compound  symmetry  method  ZnS–ZnO mixing energy (F-43m endmembers as reference) [meV per atom]
Zn<sub>4</sub>SO<sub>3</sub>  P-43m  GGA-PBE  75.05